Computed values

formula & space group & method & result \\
\hline
Ta4Rh2C & Fd-3m & r2SCAN & shear modulus μ 93 GPa; E 249 GPa \\
Al₂MgO₄ spinel & Fd3̄m & HSE06 & calculated VBM–CBM gap 7.18 eV \\